Computed values

CaZrNi2As2 (P-3m1, no. 164) by r²SCAN -> ρ 6.30 g/cm³, energy relative to competing phases -21 meV per atom, E_coh per atom 4.77 eV per atom, total density of states (TDOS) at E_F 0.37 per eV per atom
LaY31Ag32 (Im-3m), temperature: 1200 by PET-MAD -> spread in axial thermal expansivity (largest minus smallest) from 300 to 1200 K, by molecular dynamics with a foundation-model potential 0.0 10⁻⁶/K
SrSiF6 (strontium hexafluorosilicate) (R-3m, no. 166) by r2SCAN+rVV10 -> ρ 4.17 g/cm³, energy relative to competing phases -131 meV per atom, E_coh per atom 5.37 eV per atom
CdAlSbSe (R3m, no. 160) by r2SCAN+rVV10 -> electron DOS mass 0.13 mₑ, hole density-of-states effective mass 1.03 mₑ, minimum energy separation to the next conduction band for states near the CBM 1.42 eV, electron effective mass in the lightest direction 0.11 mₑ, heaviest principal electron mass 0.16 mₑ, magnitude of the exchange splitting of the conduction band edge 0.00 eV